Computed values

compound & symmetry & functional & remark & heat of formation [eV/atom] \\
\hline
P1 Sc1 Ta1 & P4/nmm & RPA@r2SCAN & - & -0.95 \\
Rb1 Te2 Y1 & R$\bar{3}$m & DFT (LDA) & doubtful: it includes the strain energy of another functional's geometry & -1.40 \\
Cs1 K2 Nb3 O9 & P3m1 & DFT (LDA) & doubtful: it includes the strain energy of another functional's geometry & -2.81 \\
As2 Ca1 N4 & Cc & DFT (LDA) & doubtful: it includes the strain energy of another functional's geometry & -0.24 \\
Al2 As4 Ga3 Sb1 & R3m & TM & - & -0.28 \\
B2 N1 P1 & R3m & SevenNet-l3i5 (machine-learned potential) & doubtful: it relaxed to a cell whose proportions differ from the given one's by over 8% & -0.32 \\
Ag1 Cu6 Ge1 & P$\bar{6}$m2 & MACE-MPA-0 (machine-learned potential) & - & 0.04 \\
antiperovskite Ca₃AuN & - & SOGGA & - & -0.72 \\